crystal; space group; system; theory; result
AlB5N6; P-62m; [1-100] axis strained uniaxially by -3%; PET-OMat-S+D3(BJ) (machine-learned potential); "strain energy 18.23 meV per atom; axial stress under uniaxial loading (tensile positive) -21.06 GPa"
Cu2ClBr; Amm2; -; PBE; E_f -0.17 eV/atom
chalcopyrite copper aluminium ditelluride; -; -; PET-OMAD-S (machine-learned potential); "Hill-averaged shear modulus G_H 21.28 GPa; Hill-averaged Young's modulus 56.70 GPa; C11 73.33 GPa; C12 47.12 GPa; C13 47.93 GPa; C33 73.74 GPa"
ScGe2SbTe5; P3m1; +1.6% uniaxial strain along [1-100]; rev-vdW-DF2; mean atomic volume 29.4 Å^3/atom